Simulation summary

PBE+D3(BJ) gives a sheet of Sb8Se5STe6 (space group P1) (1 layer) (remark: doubtful) an ionization energy of 5.49 eV.

rev-vdW-DF2 gives ZrTiPt2Te8 (space group P2/m) a density of states within about 0.4 eV of the Fermi level of 0.428 states/eV per atom, a shear modulus (Hill average) of 24.35 GPa, a Young's modulus (Hill average) of 60.56 GPa and a Poisson's ratio (Hill average) of 0.244.

DFT (r2SCAN) predicts that a neutral Fe vacancy in NiFeSb (space group R3m) (24-atom cell) has a computed gap between filled and empty levels of 0.000 eV.

In experiments on bulk ZnSe (wurtzite, P63mc), the band gap is 2.8 eV (300 K, direct). HSE06@PBE predicts that a (10-10)-oriented surface of hexagonal zinc(II) selenide (3.4 Å film) has a computed band gap of 3.30 eV.

r2SCAN+D3(BJ) predicts that a nanosheet of titanium tin sulfide TiSn2S6 (space group C2/m, No. 12) (1 layer) has a mean distance to the nearest neighbour of 2.499 Å, a height between the outermost atoms of 2.944 Å, a lattice constant a of 3.576 Å and a lattice constant b of 18.77 Å.

PET-OMAD-S (machine-learned potential) predicts that Ga2NP (space group P3m1, No. 156) has a shear modulus (Hill average) of 56.47 GPa, a Young's modulus (Hill average) of 144.4 GPa, an elastic constant C11 of 176.8 GPa, an elastic constant C12 of 68.03 GPa, an elastic constant C13 of 62.07 GPa and an elastic constant C33 of 246.4 GPa.

DFT (PBEsol) gives a neutral As-on-Ag antisite in Ca3Ag3PAs2 (space group P3) (27-atom cell) a mean outward shift of the defect site's first shell of neighbours of 0.026 Å and a largest shift of a host atom of 0.198 Å.

PET-OMat-S (machine-learned potential) gives ordered CsSn0.5Ge0.5Br2Cl (space group Pmmm, No. 47) a shear modulus (Hill average) of 9.96 GPa, a Young's modulus (Hill average) of 25.88 GPa and a highest zone-centre vibration of the computed cell of 140.3 cm⁻¹.